First-principles data

a-Ta2O5 surface, OH coverage 4.7 nm⁻², etch step *Ta + *OH + HCl(g) → *Ta-Cl + H2O(g) (HCl turning OH into H2O), lateral cell area of 1.27 nm² by r2SCAN+rVV10 (remark: one patch of a glass that a learned potential made; the surface is metastable, as it has a lower form) => length of the newly formed Ta-Cl bond in the product 2.48 angstrom